three-step thermal ALD of CoSi2 with Co(CO)3(NO), SiH4 and H2 pulses, in that order, on Si-terminated CoSi2(111), doses: 10 Pa for 2 s then 100 Pa for 10 s then 100 Pa for 10 s, with 5 s purges by a mean-field microkinetic model on rev-vdW-DF2 (worse than guessing on published processes) (remark: this model missed its lab check; the model has no sink for the precursor's carbon, so any that stays limits growth; self-limited growth) → net Co growth per cycle (400 °C) 0.48 atoms/nm², net Si growth per cycle (400 °C) 0.96 atoms/nm²
CoH(PF3)4/SiH3Cl thermal ALD of CoSi (CoH(PF3)4 dosed first) on Co/Si-terminated CoSi(100), doses: 10 Pa for 2 s then 100 Pa for 10 s, with 5 s purges by a mean-field microkinetic model on r²SCAN+rVV10//rev-vdW-DF2 (worse than guessing on published processes) (remark: this model missed its lab check; growth from the precursor alone may be false; the slab's lower magnetic state isn't used; no growth of CoSi, with solid SiP favoured; that may be false, as this functional puts deposition too far uphill; not yet steady) → net Co growth per cycle (200 °C) 0.00 atoms/nm², net Si growth per cycle (200 °C) 0.00 atoms/nm²